Crystal, Symmetry, Theory, Result, experiment
monoclinic CsRbAuSb, "P21/m, monoclinic", hybrid DFT (HSE06), calculated min. direct gap 1.50 eV; calculated E_gap with SO coupling 1.44 eV; calculated SOC-corrected minimum direct gap 1.45 eV, -
trigonal AcRhRuO6, "P312, trigonal", hybrid DFT (HSE06), calculated min. direct gap 1.33 eV, -
Li2O, Pnma, hybrid DFT (HSE06), calculated min. direct gap 7.48 eV; calculated E_gap with SO coupling 7.48 eV, Li2O (Fm-3m): band gap 8.0 eV (single crystal)
orthorhombic CaMg2Ti2O7, "Cmc21, orthorhombic", hybrid DFT (HSE06), calculated min. direct gap 4.23 eV; calculated E_gap with SO coupling 4.20 eV, -